Simulation summary

1. tetragonal GaAuCl4 in P-42c: r2SCAN meta-GGA net magnetization 0.00 Bohr magnetons per atom